DFT-r2SCAN run on CeCrN2 (space group #14) finished: modulus of elasticity in shear = 110 GPa, elastic modulus = 277 GPa